Calculated properties

## Ge(111), with one H on each top Ge atom, etch step (*Ge)SiH2(OH) + H2O(g) → *GeH + SiH2(OH)2(g) (H2O breaking the last Si-Ge back bond), 1.25 nm² cell
transition-state theory on HSE06-D3(BJ)//r²SCAN+rVV10 with a ωB97M-V cluster correction results
remark: r2SCAN+rVV10 missed its lab check on barriers
common logarithm of the rate in s⁻¹ per empty site for crossing the barrier from the gas at 1 Torr and 25 °C: -13.9
common logarithm of the rate in s⁻¹ per empty site for crossing the barrier from the gas at 1 Torr and 250 °C: -7.0
common logarithm of the rate in s⁻¹ per empty site for crossing the barrier from the gas at 1 Torr and 600 °C: -3.2
log base 10 of the per-second reaction rate constant of the adsorbed species at 25 °C: -9.5
log base 10 of the per-second reaction rate constant of the adsorbed species at 250 °C: -0.7
log base 10 of the per-second reaction rate constant of the adsorbed species at 600 °C: 4.0

## hydroxylated hexagonal La2O3(0001), with 10.0 OH per nm², reaction O-La(iPrCp)2* + H2O → O-La(iPrCp)(OH)* + iPrCpH (co-reactant's ligand exchange; following O-H* + La(iPrCp)3 → O-La(iPrCp)2* + iPrCpH; the grafted La is bonded to one O and two OH of the surface), 1.20 nm² cell
transition-state theory on ωB97M-V//r²SCAN+rVV10 results
remark: r2SCAN+rVV10 missed its lab check on barriers; the barrier may be largely the molecule's release from another site; the products lie above the transition state
lg(r/s⁻¹) per free surface site, gas → TS, 1 Torr, 100 °C: 0.0
lg(r/s⁻¹) per free surface site, gas → TS, 1 Torr, 200 °C: 0.5
lg(r/s⁻¹) per free surface site, gas → TS, 1 Torr, 300 °C: 0.9
lg(r/s⁻¹) per free surface site, gas → TS, 1 Torr, 400 °C: 1.1
log10[k(100 °C)/s⁻¹], starting from the adsorbed state: 1.3
log10[k(200 °C)/s⁻¹], starting from the adsorbed state: 3.7

## bare anatase TiO2(001), etch step NF3(g) → 2 F (each on 1 Ti) + NF (on 1 O), with the surface's Ti-O and Ti-O parted (NF3 breaking its N-F bond), 1.28 nm² cell
transition-state theory on ωB97M-V//r²SCAN+rVV10 results
remark: not checked against measurements; the surface is metastable, as it has a lower form
log10 of the pseudo-first-order rate constant in s⁻¹ per free site, from the gas at 1 Torr and 25 °C: -3.6
log10 of the pseudo-first-order rate constant in s⁻¹ per free site, from the gas at 1 Torr and 250 °C: -1.6
log10 of the pseudo-first-order rate constant in s⁻¹ per free site, from the gas at 1 Torr and 600 °C: -0.3
log10 of the kinetic constant in s⁻¹ for the adsorbed molecule passing over the barrier at 25 °C: 2.4
log10 of the kinetic constant in s⁻¹ for the adsorbed molecule passing over the barrier at 250 °C: 6.5
log10 of the kinetic constant in s⁻¹ for the adsorbed molecule passing over the barrier at 600 °C: 8.6

## dried amorphous SiO2, with strained, exposed Si and 1.4 free OH per nm², reaction O-H* + AlMe3 → O-AlMe2* + CH4 (first ligand exchange), 1.45 nm² cell
transition-state theory on ωB97M-V//r²SCAN+rVV10 with a CCSD(T) cluster correction results
remark: r2SCAN+rVV10 missed its lab check on barriers; one patch of a glass that a learned potential made
lg(r/s⁻¹) per free surface site, gas → TS, 1 Torr, 300 °C: 4.4
lg(r/s⁻¹) per free surface site, gas → TS, 1 Torr, 400 °C: 3.8
log10[k(100 °C)/s⁻¹], starting from the adsorbed state: 5.7
log10[k(200 °C)/s⁻¹], starting from the adsorbed state: 7.0
log10[k(300 °C)/s⁻¹], starting from the adsorbed state: 7.9
log10[k(400 °C)/s⁻¹], starting from the adsorbed state: 8.5

## ScF3(100) at its fivefold site, ligand transfer F* + SiCl4 → Cl* + SiFCl3, which hands Cl to a top Sc atom (originally bonded to 5 F), 1.62 nm² cell
transition-state theory on ωB97M-V//r²SCAN+rVV10 results
remark: r2SCAN+rVV10 missed its lab check on barriers
log10 of the pseudo-first-order rate constant in s⁻¹ per free site, from the gas at 1 Torr and 150 °C: 4.4
log10 of the pseudo-first-order rate constant in s⁻¹ per free site, from the gas at 1 Torr and 250 °C: 3.6
log10 of the pseudo-first-order rate constant in s⁻¹ per free site, from the gas at 1 Torr and 350 °C: 3.1
log10 of the kinetic constant in s⁻¹ for the adsorbed molecule passing over the barrier at 150 °C: 8.5
log10 of the kinetic constant in s⁻¹ for the adsorbed molecule passing over the barrier at 250 °C: 9.1
log10 of the kinetic constant in s⁻¹ for the adsorbed molecule passing over the barrier at 350 °C: 9.5

## H-terminated Si(110) (one H per surface Si atom), etch step (*Si)(*SiH)2Si• + PF5(g) → (*Si)(*SiH)2SiF + PF4(g) (the dangling bond taking F from PF5), periodic slab with a lateral area of 1.25 nm²
transition-state theory on rev-vdW-DF2//r²SCAN+rVV10 results
remark: r2SCAN+rVV10 missed its lab check on barriers; semilocal DFT tends to lower or remove radicals' barriers
common logarithm of the rate in s⁻¹ per empty site for crossing the barrier from the gas at 1 Torr and 25 °C: -1.6
common logarithm of the rate in s⁻¹ per empty site for crossing the barrier from the gas at 1 Torr and 250 °C: -0.4
common logarithm of the rate in s⁻¹ per empty site for crossing the barrier from the gas at 1 Torr and 600 °C: 0.5
log base 10 of the per-second reaction rate constant of the adsorbed species at 25 °C: 6.2
log base 10 of the per-second reaction rate constant of the adsorbed species at 250 °C: 8.7

## (010)-oriented YF3 surface, ligand transfer F* + Si(CH3)4 → CH3* + SiF(CH3)3, which hands CH3 to a top Y atom (originally bonded to 8 F), lateral cell area of 1.66 nm²
transition-state theory on RPBE//r²SCAN+rVV10 results
remark: r2SCAN+rVV10 missed its lab check on barriers
log10 of the pseudo-first-order rate constant in s⁻¹ per free site, from the gas at 1 Torr and 150 °C: -37.7
log10 of the pseudo-first-order rate constant in s⁻¹ per free site, from the gas at 1 Torr and 250 °C: -30.4
log10 of the pseudo-first-order rate constant in s⁻¹ per free site, from the gas at 1 Torr and 350 °C: -25.4

## bare GaP(110), etch step CCl4(g) → CCl3 (near the surface, with no covalent bond to it) + Cl (on 1 Ga) (CCl4 breaking its C-Cl bond), 1.25 nm² cell
transition-state theory on r²SCAN+rVV10 results
remark: not checked against measurements
log10 of the pseudo-first-order rate constant in s⁻¹ per free site, from the gas at 1 Torr and 25 °C: 1.5
log10 of the pseudo-first-order rate constant in s⁻¹ per free site, from the gas at 1 Torr and 250 °C: 1.9
log10 of the pseudo-first-order rate constant in s⁻¹ per free site, from the gas at 1 Torr and 600 °C: 2.3
log10 of the kinetic constant in s⁻¹ for the adsorbed molecule passing over the barrier at 25 °C: 5.2
log10 of the kinetic constant in s⁻¹ for the adsorbed molecule passing over the barrier at 250 °C: 8.5
log10 of the kinetic constant in s⁻¹ for the adsorbed molecule passing over the barrier at 600 °C: 10.3

## clean (110) face of GaSb, reaction PH3(g) → PH2* + H* (dissociative adsorption; PH2 goes to the Ga atom and H to the Sb atom) at two bonded surface atoms (bare Ga and bare Sb), 1.58 nm² slab cell
transition-state theory on ωB97M-V//r²SCAN+rVV10 results
remark: r2SCAN+rVV10 missed its lab check on barriers
lg(r/s⁻¹) per free surface site, gas → TS, 1 Torr, 400 °C: -4.2
lg(r/s⁻¹) per free surface site, gas → TS, 1 Torr, 550 °C: -2.9
lg(r/s⁻¹) per free surface site, gas → TS, 1 Torr, 700 °C: -1.9
log10[k(400 °C)/s⁻¹], starting from the adsorbed state: 0.6
log10[k(550 °C)/s⁻¹], starting from the adsorbed state: 2.9
log10[k(700 °C)/s⁻¹], starting from the adsorbed state: 4.4

## hydrogen-terminated diamond(100) (2×1), a single H on every dimer atom, etch step Cl2(g) → 2 Cl (near the surface, with no covalent bond to it), with none of the surface's bonds parted (the first reaction of Cl2 near the C-C dimer bond of (*C)2(*CH)CH), lateral cell area of 1.01 nm²
transition-state theory on rev-vdW-DF2//r²SCAN+rVV10 results
remark: r2SCAN+rVV10 missed its lab check on barriers; a spin crossing wasn't calculated; another bond may react more easily; its electronic state is in doubt
log10 of the pseudo-first-order rate constant in s⁻¹ per free site, from the gas at 1 Torr and 25 °C: -15.0
log10 of the pseudo-first-order rate constant in s⁻¹ per free site, from the gas at 1 Torr and 250 °C: -7.1
log10 of the pseudo-first-order rate constant in s⁻¹ per free site, from the gas at 1 Torr and 600 °C: -2.7
log10 of the kinetic constant in s⁻¹ for the adsorbed molecule passing over the barrier at 25 °C: -8.2
log10 of the kinetic constant in s⁻¹ for the adsorbed molecule passing over the barrier at 250 °C: 0.7

## Re (0001) surface, no adsorbates, etch step CHF3(g) → CHF2 (on 3 Re) + F (on 1 Re) (CHF3 breaking its C-F bond), lateral cell area of 1.05 nm²
transition-state theory on r²SCAN+rVV10 results
remark: not checked against measurements; a lower path may exist
log10 of the pseudo-first-order rate constant in s⁻¹ per free site, from the gas at 1 Torr and 25 °C: -15.9
log10 of the pseudo-first-order rate constant in s⁻¹ per free site, from the gas at 1 Torr and 250 °C: -7.2
log10 of the pseudo-first-order rate constant in s⁻¹ per free site, from the gas at 1 Torr and 600 °C: -2.3
log10 of the kinetic constant in s⁻¹ for the adsorbed molecule passing over the barrier at 25 °C: -9.6
log10 of the kinetic constant in s⁻¹ for the adsorbed molecule passing over the barrier at 250 °C: 0.5
log10 of the kinetic constant in s⁻¹ for the adsorbed molecule passing over the barrier at 600 °C: 6.0

## bare InP(110), reaction WF6 → WF5* + F* (dissociative adsorption), 1.47 nm² cell
transition-state theory on r²SCAN+rVV10 results
remark: this method missed its lab check on barriers
lg(r/s⁻¹) per free surface site, gas → TS, 1 Torr, 100 °C: 0.2
lg(r/s⁻¹) per free surface site, gas → TS, 1 Torr, 200 °C: 0.4
lg(r/s⁻¹) per free surface site, gas → TS, 1 Torr, 300 °C: 0.6
lg(r/s⁻¹) per free surface site, gas → TS, 1 Torr, 400 °C: 0.8
log10[k(100 °C)/s⁻¹], starting from the adsorbed state: 1.1
log10[k(200 °C)/s⁻¹], starting from the adsorbed state: 3.6

## (100)-oriented HfF4 surface, ligand transfer F* + HI → I* + HF, which hands I to a top Hf atom (originally bonded to 6 F), lateral cell area of 1.52 nm²
transition-state theory on RPBE//r²SCAN+rVV10 results
remark: r2SCAN+rVV10 missed its lab check on barriers; a lower path may exist
log10 of the pseudo-first-order rate constant in s⁻¹ per free site, from the gas at 1 Torr and 150 °C: -6.3
log10 of the pseudo-first-order rate constant in s⁻¹ per free site, from the gas at 1 Torr and 250 °C: -4.7
log10 of the pseudo-first-order rate constant in s⁻¹ per free site, from the gas at 1 Torr and 350 °C: -3.6

## bare InAs(110) facet, reaction WF6 → WF5* + F* (dissociative adsorption), 1.57 nm² slab cell
transition-state theory on rev-vdW-DF2//r²SCAN+rVV10 results
remark: r2SCAN+rVV10 missed its lab check on barriers
lg(r/s⁻¹) per free surface site, gas → TS, 1 Torr, 100 °C: -6.3
lg(r/s⁻¹) per free surface site, gas → TS, 1 Torr, 200 °C: -4.7
lg(r/s⁻¹) per free surface site, gas → TS, 1 Torr, 300 °C: -3.6
lg(r/s⁻¹) per free surface site, gas → TS, 1 Torr, 400 °C: -2.8
log10[k(100 °C)/s⁻¹], starting from the adsorbed state: 0.6
log10[k(200 °C)/s⁻¹], starting from the adsorbed state: 3.2

## bare rutile SnO2(110), etch step CF4(g) → CF3 (on 1 O) + F (on 1 Sn) (CF4 breaking its C-F bond), 1.29 nm² cell
transition-state theory on rev-vdW-DF2//r²SCAN+rVV10 results
remark: not checked against measurements; sensitive to the slab's thickness
common logarithm of the rate in s⁻¹ per empty site for crossing the barrier from the gas at 1 Torr and 25 °C: -23.5
common logarithm of the rate in s⁻¹ per empty site for crossing the barrier from the gas at 1 Torr and 250 °C: -12.5
common logarithm of the rate in s⁻¹ per empty site for crossing the barrier from the gas at 1 Torr and 600 °C: -6.3
log base 10 of the per-second reaction rate constant of the adsorbed species at 25 °C: -17.9
log base 10 of the per-second reaction rate constant of the adsorbed species at 250 °C: -5.0
log base 10 of the per-second reaction rate constant of the adsorbed species at 600 °C: 1.9

## F-terminated α-Al2O3(0001) (10.2 F/nm²), ligand transfer F* + SiCl3(CH3) → Cl* + SiFCl2(CH3), which hands Cl to a top Al atom (originally bonded to 2 O and 2 F), lateral cell area of 1.37 nm²
transition-state theory on HSE06-D3(BJ)//r²SCAN+rVV10 results
remark: r2SCAN+rVV10 missed its lab check on barriers; the barrier may be largely the molecule's release from another site; the starting site has a lower form
log10 of the pseudo-first-order rate constant in s⁻¹ per free site, from the gas at 1 Torr and 150 °C: -0.4
log10 of the pseudo-first-order rate constant in s⁻¹ per free site, from the gas at 1 Torr and 250 °C: -0.2
log10 of the pseudo-first-order rate constant in s⁻¹ per free site, from the gas at 1 Torr and 350 °C: 0.0
log10 of the kinetic constant in s⁻¹ for the adsorbed molecule passing over the barrier at 150 °C: 5.6
log10 of the kinetic constant in s⁻¹ for the adsorbed molecule passing over the barrier at 250 °C: 6.8
log10 of the kinetic constant in s⁻¹ for the adsorbed molecule passing over the barrier at 350 °C: 7.7

## amorphous InGaZnO4 with 6.9 OH groups per square nanometer, reaction O-H* + Si2Cl6 → O-Si(SiCl3)Cl2* + HCl (first ligand exchange; SiCl3 = trichlorosilyl), 1.16 nm² slab cell
transition-state theory on r²SCAN+rVV10 results
remark: this method missed its lab check on barriers; a barrierless path may exist; a higher saddle may lie on the way; a lower path may exist; one patch of a glass that a learned potential made
lg(r/s⁻¹) per free surface site, gas → TS, 1 Torr, 200 °C: 4.3
lg(r/s⁻¹) per free surface site, gas → TS, 1 Torr, 300 °C: 3.5
lg(r/s⁻¹) per free surface site, gas → TS, 1 Torr, 400 °C: 2.9

## monoclinic ZrO2(001) hydroxylated to 7.5 bridging OH/nm², reaction O-TiCl3* + H2O → O-TiCl2(OH)* + HCl (co-reactant's ligand exchange; following O-H* + TiCl4 → O-TiCl3* + HCl; the grafted Ti is bonded to two O and one OH of the surface), periodic cell with a 1.07 nm² cross section
transition-state theory on HSE06-D3(BJ)//r²SCAN+rVV10 results
remark: r2SCAN+rVV10 missed its lab check on barriers; a lower path may exist; the barrier may be largely the molecule's release from another site
log_10 r for barrier crossing from the gas phase (r in s⁻¹ per unoccupied site, p = 1 Torr, T = 300 °C): -3.7
log_10 r for barrier crossing from the gas phase (r in s⁻¹ per unoccupied site, p = 1 Torr, T = 400 °C): -3.0
base-10 log of the elementary-step rate constant, in s⁻¹, from the adsorbed initial state at 100 °C: -9.9
base-10 log of the elementary-step rate constant, in s⁻¹, from the adsorbed initial state at 200 °C: -5.2
base-10 log of the elementary-step rate constant, in s⁻¹, from the adsorbed initial state at 300 °C: -2.2
base-10 log of the elementary-step rate constant, in s⁻¹, from the adsorbed initial state at 400 °C: 0.0

## bare (010) surface of β-Ga2O3, etch step CH3F(g) → CH3 (on 1 O) + F (on 2 Ga), with the surface's Ga-O parted (CH3F breaking its C-F bond), periodic slab with a lateral area of 1.37 nm²
transition-state theory on RPBE//r²SCAN+rVV10 results
remark: not checked against measurements; the surface is metastable, as it has a lower form
common logarithm of the rate in s⁻¹ per empty site for crossing the barrier from the gas at 1 Torr and 250 °C: -10.7
common logarithm of the rate in s⁻¹ per empty site for crossing the barrier from the gas at 1 Torr and 600 °C: -5.5
log base 10 of the per-second reaction rate constant of the adsorbed species at 25 °C: -12.0
log base 10 of the per-second reaction rate constant of the adsorbed species at 250 °C: -1.8

## (0001) surface of β-Si3N4 terminated by F (6.0 nm⁻²) and NH (6.0 nm⁻²), etch step (*N)SiF3 + H2O(g) → *NH + SiF3(OH)(g) (H2O breaking the last Si-N back bond; once the site has reacted with 2 HF), periodic slab with a lateral area of 1.50 nm²
transition-state theory on HSE06-D3(BJ)//r²SCAN+rVV10 with a ωB97M-V cluster correction results
remark: r2SCAN+rVV10 missed its lab check on barriers
common logarithm of the rate in s⁻¹ per empty site for crossing the barrier from the gas at 1 Torr and 25 °C: -17.2
common logarithm of the rate in s⁻¹ per empty site for crossing the barrier from the gas at 1 Torr and 250 °C: -9.1
common logarithm of the rate in s⁻¹ per empty site for crossing the barrier from the gas at 1 Torr and 600 °C: -4.7
log base 10 of the per-second reaction rate constant of the adsorbed species at 25 °C: -14.2
log base 10 of the per-second reaction rate constant of the adsorbed species at 250 °C: -3.5
log base 10 of the per-second reaction rate constant of the adsorbed species at 600 °C: 2.2

## clean WC(0001) surface with tungsten termination, etch step CF4(g) → CF3 (on 3 W) + F (on 1 W) (CF4 breaking its C-F bond), lateral cell area of 0.88 nm²
transition-state theory on RPBE//r²SCAN+rVV10 results
remark: not checked against measurements
log10 of the pseudo-first-order rate constant in s⁻¹ per free site, from the gas at 1 Torr and 25 °C: -23.0
log10 of the pseudo-first-order rate constant in s⁻¹ per free site, from the gas at 1 Torr and 250 °C: -11.4
log10 of the pseudo-first-order rate constant in s⁻¹ per free site, from the gas at 1 Torr and 600 °C: -5.0

## Si0.5Ge0.5(100)-(2×1) with one F per dimer atom, etch step F2(g) → F (on a further Ge and a further Si) + F (on the site's own Si), with the surface's Ge-Si parted (the first reaction of F2 near the Si-Ge dimer bond of (*Ge)2(*GeF)SiF), near the site: one Ge atom starts bonded to F at 1.74, Si at 2.40, Si at 2.41, Si at 2.46 Å, 1.22 nm² cell
transition-state theory on rev-vdW-DF2//r²SCAN+rVV10 results
remark: r2SCAN+rVV10 missed its lab check on barriers; another bond may react more easily; one random arrangement of the alloy; the saddle may be that of another motion
log10 of the pseudo-first-order rate constant in s⁻¹ per free site, from the gas at 1 Torr and 25 °C: 4.3
log10 of the pseudo-first-order rate constant in s⁻¹ per free site, from the gas at 1 Torr and 250 °C: 4.0
log10 of the pseudo-first-order rate constant in s⁻¹ per free site, from the gas at 1 Torr and 600 °C: 4.0

## AlN(10-10) passivated with one NH2 group per top-layer Al and one H atom per top-layer N, reaction N-AlMeCl* + NH2 → N-AlMe(NH2)* + Cl (ligand's substitution by a radical; following N-H* + AlMe2Cl → N-AlMeCl* + CH4; the grafted Al is bonded to one N and one NH2 of the surface), periodic cell with a 0.93 nm² cross section
transition-state theory on r²SCAN+rVV10 results
remark: not checked against measurements; the products lie above the transition state
log_10 r for barrier crossing from the gas phase (r in s⁻¹ per unoccupied site, p = 1 Torr, T = 100 °C): -5.3
log_10 r for barrier crossing from the gas phase (r in s⁻¹ per unoccupied site, p = 1 Torr, T = 200 °C): -3.8
log_10 r for barrier crossing from the gas phase (r in s⁻¹ per unoccupied site, p = 1 Torr, T = 300 °C): -2.8
log_10 r for barrier crossing from the gas phase (r in s⁻¹ per unoccupied site, p = 1 Torr, T = 400 °C): -2.1
base-10 log of the elementary-step rate constant, in s⁻¹, from the adsorbed initial state at 100 °C: 0.3
base-10 log of the elementary-step rate constant, in s⁻¹, from the adsorbed initial state at 200 °C: 2.3

## clean (10-10) face of GaN, reaction NH3(g) → NH2* + H* (dissociative adsorption; NH2 goes to the B atom and H to the N atom) at two bonded surface atoms (bare B and bare N), 1.32 nm² slab cell
transition-state theory on HSE06-D3(BJ)//r²SCAN+rVV10 results
remark: r2SCAN+rVV10 missed its lab check on barriers; a higher saddle may lie on the way
lg(r/s⁻¹) per free surface site, gas → TS, 1 Torr, 700 °C: 2.1
lg(r/s⁻¹) per free surface site, gas → TS, 1 Torr, 900 °C: 2.2
lg(r/s⁻¹) per free surface site, gas → TS, 1 Torr, 1100 °C: 2.3